Within LDA, trigonal PbCdS2 [P3m1] is found to have an E_form of -0.48 eV atom⁻¹.
cubic Mg3As2 [Pn-3m] was studied in LDA, where its E_form equals -0.44 eV atom⁻¹. Experimentally, Mg3As2 (phase not stated) has a formation enthalpy of -371.5 kJ/mol, or -0.7701 eV/atom (298 K).